Calculated properties

Formula & Space group & Theory & Remark & Enthalpy of mixing ΔH$_{mix}$ from the C2/m end members MoP$_2$ and MoAs$_2$ [meV/atom] \\
\hline
Mo2AsP3 & Cm & LAK & doubtful: it includes the strain energy of another functional's geometry & 29.64 \\